We ran r²SCAN+D3(BJ) on In<sub>Ge</sub> (site 2 of 2) in a sheet of GeAsSe (sublattice concentration 1/8) and found that its CBM depth below vacuum is 5.7 eV.